Computed values

Compound  Symmetry  Method  Calculated smallest direct gap [eV]
Cs4BiSbO5  P-1  r2SCAN+rVV10  2.82